{"formula": "TiTaC2", "sg": "R-3m, rhombohedral", "case": "(10-10) facet, 4.5 Å film", "xc": "DFT-PBE", "E_vac − E_F [eV]": 4.3}
{"formula": "vanadium(IV) oxide(R)", "case": "(100) facet, 11.3 Å film", "observed": "VO2 (P21/c): work function 4.81 eV", "xc": "HSEsol", "remark": "doubtful: this k-mesh is coarse for a metal", "E_vac − E_F [eV]": 6.2}
{"formula": "Th2S3-type dititanium trioxide", "case": "(100) facet, 7.8 Å film", "observed": "Ti2O3 (R-3c): work function 3.9 eV (single crystal, (10-12) face, UHV cleaved)", "xc": "DFT-PBE", "E_vac − E_F [eV]": 4.4}
{"formula": "PbLi2Sn", "sg": "Fm-3m, cubic", "case": "(110) facet, 7.4 Å film", "xc": "DFT-PBEsol", "E_vac − E_F [eV]": 4.0}
{"formula": "Sr2CuO4", "case": "slab model of the (001) surface, about 12 Å thick (on the ordered crystal's own axes)", "xc": "DFT-PBEsol", "E_vac − E_F [eV]": 3.8}
{"formula": "TiCrC2", "sg": "R-3m", "case": "(11-20) surface, 4.4 Å film", "xc": "DFT (LDA)", "remark": "doubtful", "E_vac − E_F [eV]": 4.4}
{"formula": "ZrSnSe4", "case": "point defect In_Sn in a sheet, 1 in 6", "xc": "DFT-PBEsol", "E_vac − E_F [eV]": 5.9}
{"formula": "VTaC2", "sg": "P4/mmm", "case": "(110) surface, 8.7 Å film", "xc": "DFT-PBEsol", "E_vac − E_F [eV]": 3.9}